DFT results

* α-cristobalite SiO2(101) with 4.9 single silanols per nm², band of the Si-O stretch of OH bonded to Si (mixed with the motion of the slab's own bonds; the lower in wavenumber of 2 such; one mode per cell) at the reacting site after the step O-SiMe3* + AlMe2(OiPr) → O-AlMe(OiPr)* + SiMe4 (earlier: SiMe3(NMe2) binds at O-H and loses NMe2 as HNMe2), 1.6 nm² cell: DFT (PBEsol) (remark: not checked against measurements; the product may have lower forms) out-of-plane IR intensity per cell 48 km/mol